Computed values

[harmonic transition-state theory on optB88-vdW//rev-vdW-DF2] reaction Ir(MeCp)(cod)* → Ir(cod)* + (MeCp)* on Ir(111) precovered with 1.2 (MeCp) per nm², 1.61 nm² cell, cod: 1,5-cyclooctadiene (remark: the same calculation in rev-vdW-DF2 missed its lab check on clean surfaces' barriers; the path may rise further; any barrier to entering the layer is left out; only an estimate, as no saddle converged; may be too fast, as any rise to the separated fragments isn't counted): log10 of the reactive uptake coefficient at 300 °C, excluding site blocking by the layer = -4.6